Computed values

O6Pb2SnTi (#99) by DFT-PBE → V/N 13.8 Å³/atom